[r²SCAN+rVV10 with HSE06 band edges] SiC(110) [F-43m]/GeO2(110) [P42/mnm] interface: valence band lineup (SiC measured from GeO2) = 1.95 eV, conduction band lineup (SiC measured from GeO2) = 0.426 eV
[DFT-r2SCAN] Nb2V (I4/mmm): crystallographic density D_x = 7.82 g/cm³, formation energy with respect to competing phases = 65 meV atom⁻¹, E_coh per atom = 5.78 eV per atom, total density of states (TDOS) at E_F = 1.09 per eV per atom
[r²SCAN+rVV10] Sn(110) [I41/amd]/Pd3Te2(110) [Cmcm] stack: work of separation = 1.99 J/m2, shortest interfacial contact distance = 2.57 Å, Φ(Sn) − Φ(Pd3Te2) = -0.407 eV
[r²SCAN+rVV10 with HSE06 band edges] Ca3V2O8(11-2) [C2/m]/CuInS2(103) [I-42d] interface, coincidence cell 2: valence band lineup (Ca3V2O8 measured from CuInS2) = -2.91 eV, conduction band lineup (Ca3V2O8 measured from CuInS2) = 0.903 eV
[r²SCAN+rVV10 with HSE06 band edges] CsCl(110) [Pm-3m]/ZnSe(110) [F-43m] interface: valence band lineup (CsCl measured from ZnSe) = -0.637 eV, conduction band lineup (CsCl measured from ZnSe) = 3.61 eV
[r²SCAN+rVV10] Co2MnGe(110) [Fm-3m]/AlP(110) [F-43m] stack: shortest interfacial contact distance = 2.22 Å, potential step due to the interface dipole = 0.364 eV
[r²SCAN+rVV10] IrGe4(10-11) [P3121]/MgSe2(100) [Pa-3] stack (remark: this method failed a lab check: work of separation): work of separation = 0.735 J/m2
[r²SCAN+rVV10 with HSE06 band edges] TeO2(101) [P41212]/LaOF(001) [P4/nmm] interface: valence band lineup (TeO2 measured from LaOF) = 0.0368 eV, conduction band lineup (TeO2 measured from LaOF) = -2.23 eV
[r²SCAN+rVV10 with HSE06 band edges] Si3N4(11-20) [P63/m]/MgF2(110) [P42/mnm] interface: valence band lineup (Si3N4 measured from MgF2) = 2.14 eV, conduction band lineup (Si3N4 measured from MgF2) = -1.70 eV
[r²SCAN+rVV10 with HSE06 band edges] LaOI/BiBrTe heterobilayer: conduction band lineup (LaOI measured from BiBrTe) = 2.00 eV
[r²SCAN+rVV10] P4/mbm Mo3B2(100) on P-421m BaSe3(100) (remark: this method failed a lab check: work of separation): work of separation = 2.97 J/m2
[r²SCAN with HSE06 band edges] TiSi2/Ge(111) interface: Schottky barrier height for electrons = 0.611 eV, Schottky barrier height for holes = 0.0413 eV
[r²SCAN with HSE06 band edges] V/Ge(100) interface: Schottky barrier height for electrons = 0.573 eV, Schottky barrier height for holes = 0.0800 eV
[r²SCAN with HSE06 band edges] Tb on InAlP2(110) (remark: this method failed a lab check: a barrier's change between two contacts on one III–V crystal; this method failed a lab check: a barrier's change between two nitrides or other such compounds on Si or Ge; 4f levels left out): Schottky barrier height for electrons = 0.906 eV, Schottky barrier height for holes = 1.33 eV
[r²SCAN+rVV10 with HSE06 band edges] WTe2/MoSTe heterobilayer: conduction band lineup (WTe2 measured from MoSTe) = -0.304 eV
[r²SCAN+rVV10] I4/mcm Ta2B(001) on Pm-3m YAg(100): work of separation = 3.17 J/m2, shortest interfacial contact distance = 2.39 Å, Φ(Ta2B) − Φ(YAg) = 2.16 eV
[DFT-r2SCAN] amorphous SiO2/HfO2 with an oxide layer of 75% B and 25% Th (remark: a learned potential made the glass): threshold-voltage change (ΔV_TH) = -0.295 V, Δt (thickness added to the stack) = 2.44 Å, relative energy per cation (crystalline oxide = 0) = 0.178 eV
[r²SCAN with HSE06 band edges] Os/Si(111) interface: Schottky barrier height for electrons = 0.557 eV, Schottky barrier height for holes = 0.562 eV; vs measured: Os on Si: Schottky barrier for electrons = 0.7 eV (300 K, n-type; average where reported values spread)
[r²SCAN+rVV10] Fm-3m Co2MnSn(100) on Pm-3m Ti3AlN(100): work of separation = 6.08 J/m2, shortest interfacial contact distance = 2.44 Å, Φ(Co2MnSn) − Φ(Ti3AlN) = 0.184 eV
[r²SCAN+rVV10] RhSi(110) [P213]/Si(110) [Fd-3m] stack (remark: this method failed a lab check: work of separation): work of separation = 2.50 J/m2
[HSE06 with spin–orbit coupling] junction between InAlAs (50% In) and In0.5Al0.5As0.9375Sb0.0625 on InP(001): conduction band lineup (In0.5Al0.5As0.9375Sb0.0625 measured from In0.5Al0.5As) = -0.0468 eV, valence band lineup (In0.5Al0.5As measured from In0.5Al0.5As0.9375Sb0.0625) = -0.116 eV, calculated bandgap of In0.5Al0.5As = 1.43 eV, calculated bandgap of In0.5Al0.5As0.9375Sb0.0625 = 1.27 eV
[DFT-r2SCAN] TiNb2C2 (R-3m): bulk modulus B_0 = 236 GPa
[r²SCAN+rVV10] F-43m ScAuSn(110) on Fm-3m PbTe(110), fit 2: work of separation = 1.65 J/m2, shortest interfacial contact distance = 2.85 Å, potential step due to the interface dipole = 0.406 eV
[DFT-r2SCAN] BaSn/amorphous Al2O3 stack (remark: a learned potential made the glass): separated-electrode WF = 2.36 eV, unrelaxed interfacial separation energy per unit area = 1.57 J/m2